the gas-phase dissociation InMeI → InMe + I by r2SCAN-D4//ωB97X-D3(BJ) (remark: not checked against measurements) → D_0 1.89 eV
an O vacancy near the interface of amorphous HfO2 on amorphous In3GaZn2O8, 0.1 Å into the amorphous HfO2 from interface 2, at a site bonded to 2 Hf + 1 Zn, Fermi level at the VBM of amorphous In3GaZn2O8, against O2 molecules by HSE06 (remark: one site in one model; a nearby site is lower; a lower state of another sort isn't counted; a lower structure may be missing; not checked against measurements) → formation energy, charge state +2 -2.34 eV